4H-SiC in No. 186, Ga substitutional on C, 4H polytype, C(h) site, neutral charge state, 1 unpaired electron by r2SCAN (remark: rough, as its electronic state depends on the k-points) → displacement of Ga from the lattice site 0.05 Å